Calculations on MgZnO2 in R3m (+2.4% (0001) biaxial strain) with GGA-PBEsol yield an energy relative to the unstrained cell of 10.16 meV/atom and a mean in-plane stress, positive in tension of 5.787 GPa.